Computed values

clean GaAs(110), reaction PH3(g) → PH2* + H* (dissociative adsorption; PH2 goes to the Ga atom and H to the As atom) at two top atoms that surface each other across a trough (bare Ga and bare As), 1.35 nm² cell / HSE06-D3(BJ)//r2SCAN+rVV10 (remark: r2SCAN+rVV10 missed its lab check on barriers) / activation barrier (from the adsorbed state): 0.69 eV / transition-state energy (relative to the separated reactants): -0.27 eV / reverse barrier: 0.15 eV